Simulation summary

RuCaO4 in P-1, no. 2, double counting: following, bands: r2scan, kelvin: 600 / r²SCAN+DMFT at 600 K, paramagnetic, with an assumed rate for phonons / resistivity at 600 K by DMFT 1426 μΩ cm / Seebeck coefficient at 600 K by DMFT -15.4 μV/K
CaCoN in P42/mmc / r²SCAN+DMFT at 600 K with a fixed double counting, paramagnetic, with an assumed rate for phonons / resistivity at 600 K by DMFT 100 μΩ cm / paramagnet's Seebeck coefficient at 600 K by DMFT 5 μV/K
Ga3Mn2 in P4132, no. 213, double counting: fixed, bands: r2scan, kelvin: 600 / r²SCAN+DMFT at 600 K with a fixed double counting, paramagnetic, with an assumed rate for phonons / resistivity at 600 K by DMFT 201 μΩ cm / Seebeck coefficient at 600 K by DMFT 4.1 μV/K
Ga3Fe2Ge in Fd-3m, no. 227 / r²SCAN+DMFT at 600 K with a fixed double counting, paramagnetic, with an assumed rate for phonons (remark: with mostly assumed scattering) / resistivity at 600 K by DMFT 136 μΩ cm / Seebeck coefficient at 600 K by DMFT -4.5 μV/K
CuNi3O6 in P-1, double counting: following, bands: r2scan, kelvin: 600 / r²SCAN+DMFT at 600 K, paramagnetic, with an assumed rate for phonons / resistivity at 600 K by DMFT 384 μΩ cm / Seebeck coefficient at 600 K by DMFT -46.4 μV/K
GaFeMn in P3m1, no. 156, double counting: fixed, bands: r2scan, kelvin: 600 / r²SCAN+DMFT at 600 K with a fixed double counting, paramagnetic, with an assumed rate for phonons / resistivity at 600 K by DMFT 204 μΩ cm / paramagnet's Seebeck coefficient at 600 K by DMFT 0.0 μV/K
Ga3Mn5 in Cmmm, no. 65 / r²SCAN+DMFT at 600 K with a fixed double counting, paramagnetic, with an assumed rate for phonons / resistivity at 600 K by DMFT 196 μΩ cm / Seebeck coefficient at 600 K by DMFT 4.4 μV/K
GaVCo2 in Fm-3m, no. 225 / r²SCAN+DMFT at 600 K with a fixed double counting, paramagnetic, with an assumed rate for phonons / resistivity at 600 K by DMFT 151 μΩ cm
YCo3 in R-3m / r²SCAN+DMFT at 600 K with a fixed double counting, paramagnetic, with an assumed rate for phonons / resistivity at 600 K by DMFT 105 μΩ cm
Ru3Co in Cmmm, no. 65 / r²SCAN+DMFT at 600 K with a fixed double counting, paramagnetic, with an assumed rate for phonons (remark: with mostly assumed scattering) / resistivity at 600 K by DMFT 10 μΩ cm / Seebeck coefficient at 600 K by DMFT 7.1 μV/K
FeZn2 in Cmcm / r²SCAN+DMFT at 600 K with a fixed double counting, paramagnetic, with an assumed rate for phonons / resistivity at 600 K by DMFT 128 μΩ cm / Seebeck coefficient at 600 K by DMFT -14.8 μV/K
lithium nickel oxide (LiNiO2) in C2/m, no. 12 / r²SCAN+DMFT at 600 K, paramagnetic, with an assumed rate for phonons / resistivity at 600 K by DMFT 1474 μΩ cm
Al2Mn3B2 in Cmmm, no. 65 / r²SCAN+DMFT at 600 K with a fixed double counting, paramagnetic, with an assumed rate for phonons / resistivity at 600 K by DMFT 161 μΩ cm
Mn3Co4Ge in R-3m, double counting: fixed, bands: r2scan, kelvin: 600 / r²SCAN+DMFT at 600 K with a fixed double counting, paramagnetic, with an assumed rate for phonons / resistivity at 600 K by DMFT 185 μΩ cm / paramagnet's Seebeck coefficient at 600 K by DMFT 10 μV/K
inverse Heusler AlCoFe2, double counting: fixed, bands: r2scan, kelvin: 600 / r²SCAN+DMFT at 600 K with a fixed double counting, paramagnetic, with an assumed rate for phonons / resistivity at 600 K by DMFT 201.8 μΩ cm / paramagnet's Seebeck coefficient at 600 K by DMFT -17 μV/K